Crystal, Case, Functional, Remark, "Pseudocubic lattice parameter, shortest axis [angstrom]", "Pseudocubic lattice parameter b_pc, with a_pc ≤ b_pc ≤ c_pc [angstrom]", Largest pseudocubic lattice parameter [angstrom]
t-HfO₂:La (P42/nmc) with 6.25% La on the cation sublattice and 1.56% charge-compensating V_O on the O sublattice, "+3% biaxial strain relative to the polar phase's (111) plane, lowest-energy orientation for this phase, one Hf₃₀La₂O₆₃ SQS cell", DFT-r2SCAN, "not checked against measurements; the tetragonal cell is distorted, and is tetragonal only on average", 5.158, 5.160, 5.259
monoclinic (P21/c) ZrO2 with La on 12.5% of the cation sites and W on 6.25% of the cation sites, "stress-free, one quasi-random Zr26La4W2O64 cell", r2SCAN+rVV10, not checked against measurements; the monoclinic phase is strongly distorted, 5.173, 5.221, 5.466
"antipolar orthorhombic (Pbca) Hf₀.₅Zr₀.₅O₂ doped with 3.12 cat.% Zn, charge-compensated by oxygen vacancies on 1.56% of the O sites", "0% biaxial strain relative to the polar phase's (111) plane, lowest-energy orientation for this phase, one Zr₁₆Hf₁₅ZnO₆₃ SQS cell", DFT-r2SCAN, not checked against measurements, 5.037, 5.091, 5.258
"tetragonal ZrO₂:Sn (P42/nmc, Sn at 6.25% of cations)", "0% biaxial strain relative to the polar phase's (001) plane, lowest-energy orientation for this phase, one Zr₃₀Sn₂O₆₄ SQS cell", DFT-PBEsol, not checked against measurements, 5.048, 5.071, 5.263
polar orthorhombic ZrO₂ (space group 29) with cation-site Ga at 6.25% and compensating O vacancies on 1.56% of the O sublattice, "+2% biaxial strain relative to the polar phase's (001) plane, lowest-energy orientation for this phase, one Zr₃₀Ga₂O₆₃ SQS cell", DFT-PBEsol, not checked against measurements, 4.981, 5.142, 5.352
antipolar orthorhombic (Pbca) ZrO2 with In on 6.25% of the cation sites and compensating vacancies on 1.56% of the O sites, "clamped to the polar phase's (001) plane at +2% biaxial strain, in its own lowest orientation, one quasi-random Zr30In2O63 cell", r2SCAN+rVV10, not checked against measurements, 4.961, 5.170, 5.375
"antipolar orthorhombic (Pbca) Hf₀.₅Zr₀.₅O₂ doped with 3.12 cat.% Be, charge-compensated by oxygen vacancies on 1.56% of the O sites", "+2% biaxial strain relative to the polar phase's (111) plane, lowest-energy orientation for this phase, one Zr₁₆Hf₁₅BeO₆₃ SQS cell", DFT (LDA), not checked against measurements, 5.021, 5.065, 5.245
antipolar orthorhombic (Pbca) Hf0.5Zr0.5O2 with Se on 1.56% of the anion sites, "stress-free, Hf₁₆Zr₁₆O₆₃Se SQS supercell, one configuration", r2SCAN+rVV10, not checked against measurements, 5.038, 5.079, 5.262
"antipolar orthorhombic (Pbca) Hf₀.₅Zr₀.₅O₂ doped with 12.5 cat.% Gd, charge-compensated by oxygen vacancies on 3.12% of the O sites", "+2% biaxial strain relative to the polar phase's (001) plane, lowest-energy orientation for this phase, one Hf₁₄Zr₁₄Gd₄O₆₂ SQS cell", r2SCAN+rVV10, not checked against measurements, 5.006, 5.189, 5.373
polar orthorhombic (Pca21) HfO2 with Ca on 6.25% of the cation sites and compensating vacancies on 3.12% of the O sites, "clamped to the polar phase's (111) plane at 0% biaxial strain, in its own lowest orientation, one quasi-random Hf30Ca2O62 cell", DFT-r2SCAN, not checked against measurements, 5.036, 5.104, 5.253
Ag-doped monoclinic HfO₂ (P21/c) with Ag on 6.25% of cation sites and charge-compensating vacancies on 4.69% of O sites, "stress-free, Hf₃₀Ag₂O₆₁ SQS supercell, one configuration", DFT-r2SCAN, not checked against measurements, 5.121, 5.178, 5.310
"P21/c Hf₀.₅Zr₀.₅O₂ co-doped with 3.12% Al and 3.12% Gd on the cation sublattice, charge-compensated by vacancies on 1.56% of O sites", "stress-free, Hf₁₅Zr₁₅AlGdO₆₃ SQS supercell, one configuration", r2SCAN+rVV10, not checked against measurements, 5.123, 5.200, 5.268
"(Ba,Ta)-codoped Hf₀.₅Zr₀.₅O₂ in the non-polar Pbcn phase, with Ba on 3.12% and Ta on 6.25% of cation sites", "stress-free, Zr₁₅Hf₁₄Ta₂BaO₆₄ SQS supercell, one configuration", DFT-r2SCAN, not checked against measurements, 4.955, 5.243, 5.756
"Pbca HfO₂ doped with 6.25% La on the cation sublattice, with 1.56% charge-compensating plus 1.56% uncompensated vacancies on the O sublattice", "stress-free, Hf₃₀La₂O₆₂ SQS supercell, one configuration", DFT-PBEsol, not checked against measurements, 5.011, 5.083, 5.243
antipolar orthorhombic (Pbca) Hf0.5Zr0.5O2 with Sr on 3.12% of the cation sites and compensating vacancies on 1.56% of the O sites, "clamped to the polar phase's (111) plane at -3% biaxial strain, in its own lowest orientation, one quasi-random Zr16Hf15SrO63 cell", r2SCAN+rVV10, not checked against measurements, 4.974, 5.045, 5.192
polar orthorhombic HfO₂ (space group 29) with cation-site Sc at 6.25% and compensating O vacancies on 1.56% of the O sublattice, "+1% biaxial strain relative to the polar phase's (001) plane, lowest-energy orientation for this phase, one Hf₃₀Sc₂O₆₃ SQS cell", DFT-PBEsol, not checked against measurements, 4.994, 5.068, 5.273
polar o-Hf₀.₅Zr₀.₅O₂ with 12.5% of the cations replaced by Ti, "0% biaxial strain relative to the polar phase's (111) plane, lowest-energy orientation for this phase, one Hf₁₄Zr₁₄Ti₄O₆₄ SQS cell", DFT-PBEsol, not checked against measurements, 4.986, 5.029, 5.230
polar orthorhombic ZrO₂ (space group 29) with cation-site Mg at 6.25% and compensating O vacancies on 3.12% of the O sublattice, "+2% biaxial strain relative to the polar phase's (001) plane, lowest-energy orientation for this phase, one Zr₃₀Mg₂O₆₂ SQS cell", DFT-r2SCAN, not checked against measurements, 5.025, 5.179, 5.362
"Hf₀.₅Zr₀.₅O₂ + 9.38 at.% Al + 9.38 at.% V (cation basis), orthorhombic Pbca, antipolar", "stress-free, Hf₁₃Zr₁₃Al₃V₃O₆₄ SQS supercell, one configuration", DFT-r2SCAN, not checked against measurements, 4.972, 5.071, 5.202
"tetragonal (P42/nmc) HfO2 with La on 12.5% of the cation sites and compensating vacancies on 3.12% of the O sites, with the dopants filling adjacent cation planes in turn, normal to the polar phase's c axis", "stress-free, Hf28La4O62 cell", r2SCAN+rVV10, "not checked against measurements; the tetragonal cell is distorted, and is tetragonal only on average", 5.117, 5.174, 5.175
Hf₀.₅Zr₀.₅O₂ in the tetragonal P42/nmc phase with 6.25% zinc and 6.25% tungsten substitution on the cation sublattice, "stress-free, Hf₁₄Zr₁₄Zn₂W₂O₆₄ SQS supercell, one configuration", DFT-PBEsol, not checked against measurements; the tetragonal cell has distorted in this method, 5.055, 5.075, 5.241
"cation-anion co-doped m-Hf₀.₅Zr₀.₅O₂ (P21/c), Al on 3.12% of cation sites, H on 1.56% of anion sites", "stress-free, Zr₁₆Hf₁₅AlO₆₃H SQS supercell, one configuration", r2SCAN+rVV10, not checked against measurements, 5.110, 5.188, 5.290
polar orthorhombic HfO₂ (space group 29) with cation-site Mg at 6.25% and compensating O vacancies on 3.12% of the O sublattice, "-2% biaxial strain relative to the polar phase's (111) plane, lowest-energy orientation for this phase, one Hf₃₀Mg₂O₆₂ SQS cell", r2SCAN+rVV10, not checked against measurements, 4.994, 5.019, 5.172
antipolar orthorhombic (Pbca) ZrO2 with Al on 6.25% of the cation sites and H on 3.12% of the anion sites, "stress-free, one quasi-random Zr30Al2O62H2 cell", r2SCAN+rVV10, not checked against measurements, 5.014, 5.046, 5.225